AlGeSe [R-3m, #166]
functional: r2SCAN+rVV10 with the gap of HSE06, with independent particles
film's extinction coefficient k at 633 nm: 0.06
film's refractive index n at 633 nm: 3.12

Au5Cd8 [I-43m, #217]
functional: r2SCAN meta-GGA
formation energy: -0.16 eV/atom

Ta2Mo [I4/mmm, #139]
functional: the bands' velocities (r2SCAN, with PBEsol's spin-orbit correction)
plasma energy in r2SCAN, with any correction for spin-orbit coupling: 6.43 eV

Sc4RhIn [F-43m, #216]
functional: r2SCAN meta-GGA
remark: the magnetic order is undecided
net magnetic moment: 0.07 μB/atom

LiBa2Sn6 [P-3m1, #164]
functional: r2SCAN meta-GGA
phonon-limited resistivity at 300 K: 53.5 μΩ cm

ScV2O6 [Cm, #8]
functional: Boltzmann equation in r2SCAN+U
share of the lattice thermal conductivity that is tunnelling between modes at 300 K by the Boltzmann equation in r2SCAN+U: 16.00 %
mean width of the phonons, as a share of their frequency, at 300 K by the Boltzmann equation in r2SCAN+U: 4.14 %

MgMn2(PO4)2 [P-1, #2]
functional: r2SCAN+U
share of the positive part of the expansion at 300 K that modes with a negative Grüneisen parameter cancel, by r2SCAN+U: 13 %
mean linear thermal expansion at 300 K in the full quasi-harmonic approximation by r2SCAN+U: 6.5 10⁻⁶/K
thermoelastic relaxation strength at 300 K by r2SCAN+U: 3.61 parts per thousand

YCo9Si4 [I4/mcm]
functional: r2SCAN meta-GGA
width of the hyperbolic range of photon energy: 0.00 eV
chroma C*: 4
lightness L*: 77.8
redness a*: 3
yellowness b*: 3
least plasma energy over polarisations: 2.30 eV

CaHgO2 [R-3m]
functional: a fit to the RPA's screening (on r2SCAN's bands)
inverse range of the screening: 1.34 Å⁻¹

luzonite Ga3AlAs4 [P-43m], (110) surface
functional: r2SCAN meta-GGA
surface energy: 0.75 J/m2

LiSr2Ge3 [Fmmm, #69]
functional: G0W0 from r2SCAN
narrowing of the bands at the Fermi level by G0W0 from r2SCAN: -4 %
occupied bandwidth by G0W0 from r2SCAN: 4.28 eV
quasiparticle weight Z at the Fermi level by G0W0 from r2SCAN: 0.681

Ca3LaIn4 [R-3m, #166]
functional: r2SCAN+rVV10, for the best-conducting or the mean polarisation
remark: above a zero of ε1 at 1.35 eV that is too damped to count
energy of the lowest plasmon for the best-conducting or the mean polarisation: 10.65 eV

Ba3In2O6 [I4/mmm, #139]
functional: G0W0 from r2SCAN, with spin-orbit coupling where it matters, averaged at 300 K, over all directions
mean electron mass by G0W0: 0.356 mₑ

MgPdAu4 [C2/m, #12]
functional: r2SCAN meta-GGA
mean ε2 of the transitions between bands from 800 to 2500 nm: 24.9
mean absorption of a small sphere in water from 700 to 1350 nm: 4.3 μm² per μm³
mean absorption of a small sphere in water from 400 to 700 nm: 24.1 μm² per μm³

Nb7B4C4 [Immm, #71]
functional: r2SCAN meta-GGA
density: 7.51 g/cm³
energy above competing phases: -6 meV/atom
cohesive energy: 7.44 eV/atom
states at Fermi level: 0.19 per eV per atom

Sc4SeS4 [C2/m, #12]
functional: r2SCAN meta-GGA
formation energy: -2.12 eV/atom